formula, space group, case, functional, result, experiment
Sn₄Co₂Fe, C2/m, -, r2SCANh, ρ 7.96 g/cm³; energy relative to competing phases 232 meV per atom, -
sodium metathioantimonite, C2/m, -, DFT (r2SCAN), ρ 3.68 g/cm³; energy relative to competing phases 27 meV per atom; E_coh 3.16 eV per atom, "NaSbS2 (β, NaCl type, high-temperature modification, Fm-3m): density 3.6 g/cm³ (X-ray density)"
ordered AlSb₀.₅As₀.₅, P4̄m2, -, r2SCAN+rVV10, ρ 4.03 g/cm³; energy relative to competing phases 37 meV per atom; E_coh 3.72 eV per atom, -
Tc₂TaHf, Fm3̄m, -, DFT (r2SCAN), ρ 13.98 g/cm³; energy relative to competing phases 6 meV per atom; E_coh 7.27 eV per atom; DOS at the Fermi level 0.78 per eV per atom, -
SbAs₃Se₆, P2₁/m, -, r2SCAN+rVV10, ρ 5.31 g/cm³; energy relative to competing phases 27 meV per atom; E_coh 2.97 eV per atom, -
La2PbHO, I-4m2, -, r2SCAN+rVV10, ρ 7.61 g/cm³; energy relative to competing phases -30 meV per atom; E_coh 5.18 eV per atom; DOS at the Fermi level 0.23 per eV per atom, -
CsTmW2O8, P-3m1, -, hybrid DFT (HSE06), ρ 5.07 g/cm³; energy relative to competing phases -26 meV per atom, -
Al₂ZnGeN₄, Pmn2₁, -, DFT (r2SCAN), ρ 4.73 g/cm³; energy relative to competing phases -3 meV per atom; E_coh 4.95 eV per atom, -
GaIn₃Bi₂Se₉, P2₁/m, treated as non-magnetic, r2SCAN+rVV10, ρ 6.37 g/cm³; E_coh 3.28 eV per atom, -
MnLiI₃, C2/m, -, r2SCAN+U+rVV10, ρ 4.13 g/cm³; energy relative to competing phases 57 meV per atom, -
GaPb₁₁Cs₁₂Br₂₄Cl₁₂, Cm, -, HSEsol, ρ 4.85 g/cm³; energy relative to competing phases 32 meV per atom, -
alpha-diiron trioxide, R3̄c, -, r2SCAN+U+rVV10, ρ 5.27 g/cm³; energy relative to competing phases -119 meV per atom, "density 5.24 g/cm³ (α, mineral)"
ordered V₂Ga₀.₅Al₀.₅N, P6̄m2, treated as non-magnetic, DFT (r2SCAN), ρ 5.93 g/cm³; E_coh 5.21 eV per atom; DOS at the Fermi level 0.657 per eV per atom, -
Tm₂TeO₆, P4₂/mnm, -, hybrid DFT (HSE06), ρ 7.94 g/cm³; energy relative to competing phases 53 meV per atom, -
Rh₈ScLuB₈, P4̄m2, -, DFT (r2SCAN), ρ 9.19 g/cm³; energy relative to competing phases 40 meV per atom; E_coh 6.24 eV per atom; DOS at the Fermi level 0.46 per eV per atom, -
Hg2Ge2AsP3, C2, -, DFT (r2SCAN), ρ 6.42 g/cm³; energy relative to competing phases 22 meV per atom; E_coh 2.72 eV per atom, -
ZnCuAgGeSe₄, I4̄, -, r2SCAN+rVV10, ρ 5.66 g/cm³; energy relative to competing phases 24 meV per atom; E_coh 3.36 eV per atom, -
BiYCaSrO₆, P1̄, -, r2SCAN+rVV10, ρ 6.10 g/cm³; energy relative to competing phases 2 meV per atom; E_coh 5.54 eV per atom, -
LaNb2Ge2, I4/mmm, -, DFT (r2SCAN), ρ 7.47 g/cm³; energy relative to competing phases 23 meV per atom; E_coh 5.59 eV per atom; DOS at the Fermi level 0.32 per eV per atom, -
double perovskite lanthanum zinc titanate, -, -, DFT (r2SCAN), ρ 6.52 g/cm³; energy relative to competing phases 34 meV per atom; E_coh 6.34 eV per atom, -
Ag(C₆H₆)(ClO₄), Cmcm, -, r2SCAN+rVV10, ρ 2.68 g/cm³; energy relative to competing phases 669 meV per atom; E_coh 4.29 eV per atom, -
Sr₃LaC₂N₄F₅, P1, -, r2SCAN+rVV10, ρ 3.93 g/cm³; energy relative to competing phases 103 meV per atom; E_coh 5.81 eV per atom, -
AlAgV, P4/nmm, -, DFT (r2SCAN), ρ 6.79 g/cm³; E_coh 3.88 eV per atom; DOS at the Fermi level 0.41 per eV per atom, -
Ba₃Tl₂O₆, I4/mmm, -, r2SCAN+rVV10, ρ 7.61 g/cm³; energy relative to competing phases 2 meV per atom; E_coh 4.60 eV per atom, -